First-principles data

amorphous multicomponent oxide with In, Ga and Zn cations in a mole ratio of 4:1:1, O atom (bonded to 2 In and 1 Ga; 2.75 Å from the defect) at an O vacancy holding one H (charge -1; as H on metal; the missing O was bonded to 4 In; nearest metals In at 1.6 Å, In at 2.0 Å, In at 2.3 Å, In at 2.7 Å and In at 3.8 Å); HSE06 on r2SCAN geometries (remark: such values missed their lab check; a learned potential made the glass; it may ionize in a larger cell; metals trap two of the electrons, and in HSE06 such forms are almost never as stable as charge +1); ¹⁷O quadrupole coupling C_Q (eQV_zz/h) 5.75 MHz
amorphous multicomponent oxide with In, Ga and Zn cations in a mole ratio of 5:1:6, O atom (bonded to 3 In and 1 Zn; 3.27 Å from the defect) at an O vacancy with one H 2.6 Å away (charge -1; as H on metal; the missing O was bonded to 2 In and 2 Zn; the metals nearest to the vacant site are In at 1.6 Å, In at 1.9 Å, Zn at 2.6 Å, Zn at 2.7 Å and Zn at 2.9 Å); DFT-r2SCAN (remark: such values missed their lab check; a learned potential made the glass; it may ionize in a larger cell; metals trap two of the electrons, and in HSE06 such forms are almost never as stable as charge +1); ¹⁷O quadrupole coupling C_Q (eQV_zz/h) 2.99 MHz; EFG asymmetry parameter η 0.28
amorphous multicomponent oxide with In, Ga and Zn cations in a mole ratio of 1:4:1, O atom (bonded to 2 Ga and 2 Zn at 1.93 to 2.15 Å), defect-free, quenched sample 5; DFT-r2SCAN (remark: such values missed their lab check; a learned potential made the glass); ¹⁷O quadrupole coupling C_Q (eQV_zz/h) -2.01 MHz; EFG asymmetry parameter η 0.32
amorphous-phase Ga2O3, O atom (bonded to 3 Ga; 3.19 Å from the defect) at interstitial H (charge +1; as a hydroxyl; nearest metals Ga at 2.4 Å, Ga at 2.4 Å, Ga at 2.5 Å, Ga at 2.5 Å and Ga at 2.6 Å); HSE06 on r2SCAN geometries (remark: such values missed their lab check; a learned potential made the glass); ¹⁷O quadrupole coupling C_Q (eQV_zz/h) 5.10 MHz
amorphous In-Ga-Zn oxide (In:Ga:Zn = 2:1:1), O atom (bonded to 1 In, 1 Ga and 2 Zn; 3.04 Å from the defect) at an O vacancy (charge 0; the missing O was bonded to 3 In and 1 Zn; nearest metals In at 1.8 Å, Zn at 2.1 Å, In at 2.3 Å, In at 2.3 Å and Ga at 3.3 Å); DFT-r2SCAN (remark: such values missed their lab check; a learned potential made the glass); ¹⁷O quadrupole coupling C_Q (eQV_zz/h) 4.44 MHz; EFG asymmetry parameter η 0.44
non-crystalline In-Ga oxide of metal composition In:Ga = 1:1, O atom (bonded to 2 In and 1 Ga; 2.68 Å from the defect) at an O vacancy holding one H (charge -1; as H on metal; the missing O was bonded to 1 In and 2 Ga; nearest metals Ga at 1.7 Å, In at 2.0 Å, Ga at 3.0 Å, Ga at 3.5 Å and Ga at 3.5 Å); DFT-r2SCAN (remark: such values missed their lab check; a learned potential made the glass; it may ionize in a larger cell; metals trap two of the electrons, and in HSE06 such forms are almost never as stable as charge +1; includes a lasting rearrangement of the glass); ¹⁷O quadrupole coupling C_Q (eQV_zz/h) 4.76 MHz; EFG asymmetry parameter η 0.46
amorphous multicomponent oxide with In, Ga and Zn cations in a mole ratio of 3:2:1, O atom (bonded to 3 In and 1 Ga; 3.44 Å from the defect) at interstitial H (charge +1; as a hydroxyl; nearest metals Zn at 2.4 Å, In at 2.6 Å, Zn at 2.8 Å, Ga at 3.2 Å and Ga at 3.4 Å); LAK on r2SCAN geometries (remark: such values missed their lab check; a learned potential made the glass); ¹⁷O quadrupole coupling C_Q (eQV_zz/h) -2.36 MHz
non-crystalline In-Ga oxide of metal composition In:Ga = 1:5, O atom (bonded to 3 Ga; 3.53 Å from the defect) at interstitial H (charge -1; as H on metal; nearest metals Ga at 1.5 Å, Ga at 2.7 Å, Ga at 2.8 Å, Ga at 2.9 Å and Ga at 3.1 Å); DFT-r2SCAN (remark: such values missed their lab check; a learned potential made the glass; usually not the lowest form at this charge); ¹⁷O quadrupole coupling C_Q (eQV_zz/h) 5.08 MHz; EFG asymmetry parameter η 0.38